| crystal | space group | system | method | result |
|---|---|---|---|---|
| HfZr₃CN₂ | Imm2 | - | PET-OMAD-S (machine-learned potential) | volume 13.7 Å³ per atom |
| BaMgAg2Al | F222 | F222 order | PET-OMAD-S (machine-learned potential) | volume 24.2 Å³ per atom |
| V₂GaB | P6₃/mmc | - | PET-OMAD-S (machine-learned potential) | Hill-averaged shear modulus GH 109.5 GPa; isotropic Young's modulus in the Voigt–Reuss–Hill (VRH) scheme 264.8 GPa; single-crystal elastic constant C11 279.7 GPa; single-crystal elastic constant C12 69.38 GPa; single-crystal elastic constant C13 99.94 GPa; single-crystal elastic constant C33 267.9 GPa |
| LaO₂ | Fm3̄m | - | PBEsol | density of states within about 0.2 eV of the Fermi energy 1.786 states/eV per atom; average Fermi velocity 1.738 10⁵ m/s |